First-principles data

Formula & Case & Theory & Remark & Energy to split into supported clusters of 3 and 2 atoms [eV] \\
\hline
Ni_5/θ-TaN(0001) with 1 ML NH occupying the next N sites & lowest-energy isomer identified, without surface reaction & r2SCAN+rVV10 & this method missed its lab check; a lower flat form between the capping groups may have been missed; a much lower form may have been missed; rests on an intact structure that is metastable against reacting with the surface; the program warned about an electronic state; the slab's magnetism may be an artefact; a cluster changed between flat and heaped in this method; the flat form may be barely stable, or a saddle; an idealized termination & 0.11 \\
Pd_5 cluster on a 1T-HfS$_2$ monolayer & lowest-energy isomer identified, without surface reaction & PBEsol & the same calculation in r2SCAN+rVV10 missed its lab check; rests on an intact structure that is metastable against reacting with the surface & -0.05 \\